Computed values

| compound | symmetry | system | measured | functional | remark | result |
|---|---|---|---|---|---|---|
| TlBH4 | F-43m | - | - | r2SCAN0 | - | calculated direct gap E$_{g}$^dir 5.78 eV; calculated band gap with SOC 5.35 eV; density ρ 4.64 g/cm³; E$_{compound}$ − E$_{competing}$ phases 4 meV per atom |
| MgS$_{2}$Zn | Pna2$_{1}$ | temperature: 300 | - | Boltzmann equation in the hybrid HSE06 | - | directionally averaged HSE06 κ$_{L}$ at 300 K 12.7 W m-1 K-1; HSE06 Boltzmann-transport lattice thermal conductivity κ$_{l}$ along the poorest-conducting direction at 300 K 12.20 W m-1 K-1; κ$_{L}$,max/κ$_{L}$,min at 300 K (HSE06, BTE) 1.09; HSE06-BTE average phonon linewidth normalized by frequency at 300 K 1.03 %; off-diagonal fraction κ$_{OD}$/κ$_{L}$ at 300 K from phonon Boltzmann transport at the HSE06 level 1.36 % |
| CTh$_{2}$ | R$\bar{3}$m | - | - | r²SCAN | - | mean atomic volume 24.9 Å^3/atom |
| In4S | I4/m | wavelength: 193, thickness: 10 | - | r2SCAN+rVV10, for the best-conducting or the mean polarisation | - | first plasmon energy E$_{p}$ (best-conducting or mean polarisation) 12.31 eV |
| F$_{6}$HfIn$_{2}$ | P$\bar{3}$m1 | - | - | HSE06+D3 | - | net magnetization 0.00 μB/atom |
| tin disulfide | Fd$\bar{3}$m | - | SnS2 (P-3m1): formation enthalpy = -167 kJ/mol (298 K) | r2SCAN+rVV10 | - | E$_{f}$ -0.52 eV/atom |
| inverse spinel magnesium orthostannate (110) | Imma | - | - | r²SCAN | may be polar | E$_{surf}$ 1.91 J m⁻² |
| Co$_{7}$Fe$_{9}$ | Pm$\bar{3}$m | - | - | the learned potential PET-OMATPES (at r2SCAN's structures) | - | ML-potential formation energy E$_{form}$ -0.201 eV/atom; energy above the convex hull of other compositions from a machine-learning potential -1 meV per atom; residual pressure from a machine-learned potential at the DFT-optimized cell 0.6 GPa |
| Al$_{8}$Fe$_{4}$Y | I4/mmm | - | - | r²SCAN | - | E$_{f}$ -0.38 eV/atom |
| BaZnOSe | P63mc | - | - | HSE | - | calculated direct gap E$_{g}$^dir 3.07 eV |
| Cu2MgSiTe3S | Cm | - | - | an optimally tuned hybrid with spin-orbit coupling | - | calculated band gap 1.92 eV |
| Al$_{4}$Ga$_{4}$Mn$_{4}$Y | I4/mmm | wavelength: 555, thickness: 10 | - | r2SCAN, from the optical spectrum | - | Drude plasma frequency 1.63 eV |